{"compound": "amorphous InGaZnO4", "system": "O atom (bonded to 1 In, 1 Ga and 2 Zn; 3.37 Å from the defect) at an O vacancy holding one H (charge +1; as H on metal; the missing O was bonded to 3 In and 1 Ga; nearest metals In at 2.1 Å, In at 2.2 Å, Ga at 2.3 Å, In at 2.3 Å and Ga at 3.3 Å)", "method": "LAK on r2SCAN geometries", "remark": "such values missed their lab check; a learned potential made the glass", "¹⁷O quadrupole coupling C_Q (eQV_zz/h) [MHz]": -2.80}